DFT results

Calculations on ScSbSeTe2 in P1, triclinic with r2SCAN+D3(BJ) yield a lattice constant a of 4.083 Å, a lattice constant b of 11.05 Å and a lattice constant c of 11.08 Å. With DFT-HSE06, we obtain for NbTaAl2O8 in Cm, monoclinic a lattice constant a of 12.12 Å, a lattice constant b of 3.771 Å, a lattice constant c of 6.447 Å and a β of the conventional cell of 107.7 °. With DFT-r2SCAN, we obtain for the point defect Cd_Mg in Rh4ScMg in F-43m, cubic (1 in 4) a lattice constant a of 7.280 Å, a mean distance from the doped site to its 16 nearest neighbours of 3.057 Å and a change in volume per atom of 0.295 %. With DFT-PBEsol, we obtain for TaZrC2 in C2/m, monoclinic a lattice constant a of 10.66 Å, a lattice constant b of 3.213 Å and a lattice constant c of 5.571 Å.